Hg2CdZnS4 in I-42m | r²SCAN+rVV10 | density: 6.19 g/cm³ | E$_{hull}$ (compound itself excluded from the hull): 29 meV atom⁻¹ | cohesive energy per atom: 2.63 eV atom⁻¹
monoclinic Mn$_2$Sn$_3$O$_8$ in C2/m, #12 | r²SCAN | largest local moment: 4.09 μ_B | μ_0M_s: 0.00 T | energetic preference for ferromagnetism over the lowest-lying alternative ordering: -3 meV per magnetic atom
tetragonal Na$_3$PaF$_8$ (sodium octafluoroprotactinate) in I4/mmm, #139 | r²SCAN | magnetic moment per atom: 0.0 μB/atom
Ca2IrN2 in I4/mmm | r²SCAN | cell volume per atom: 16 Å3/atom
tetragonal RbNa(OH)$_2$ in I4/mcm, #140 | r²SCAN+rVV10 | magnetic moment per atom: 0.0 μB/atom
tetragonal MgIn$_8$ in I4/mmm, #139 | r²SCAN | shear modulus of elasticity: 7 GPa | elastic modulus (E): 20 GPa
monoclinic Y(NO$_3$)$_3$ (yttrium(III) nitrate) in P2$_1$/c, #14 | r²SCAN | magnetic moment per atom: 0.0 μB/atom
cubic WMn in Pm-3m, #221 | r²SCAN | magnetic moment per atom: 0.7 μB/atom
thortveitite-type scandium digermanate (2 0 -1) surface | r²SCAN | E$_{surf}$: 1.1 J m⁻²
MgZn2Se3 in Cc | HSE06 | elastic modulus (E): 63.2 GPa | shear modulus of elasticity: 24 GPa | B: 57 GPa
rhombohedral ordered Ga$_{0.5}$Al$_{0.5}$Sb in R3m, #160 | HSE06 | calculated band gap: 1.0 eV
orthorhombic SmPtGe$_2$ in Immm, #71 | r²SCAN | E$_{form}$: -1.0 eV atom⁻¹
orthorhombic HfGe in Pnma, #62 | derived from r²SCAN and from the RPA on formation and cohesion (on r²SCAN's orbitals) | negative of the RPA formation enthalpy per unit volume: 5.63 kJ/cm³
tetragonal iron hemiboride | r²SCAN | E$_{form}$: -0.2 eV atom⁻¹; vs lab value: formation enthalpy -17 kcal/mol, or -0.246 eV/atom (298 K)
CaCu5-type LaNi5 in P6/mmm | r²SCAN | density: 8.56 g/cm³ | E$_{hull}$ (compound itself excluded from the hull): -33 meV atom⁻¹ | cohesive energy per atom: 4.77 eV atom⁻¹ | D(E$_F$): 0.70 per eV per atom; vs lab value: density 8.3 g/cm³ (298 K, as-cast)
K3Ag3Bi2 in R-3m | r²SCAN+rVV10 | E$_{form}$: -0.3 eV atom⁻¹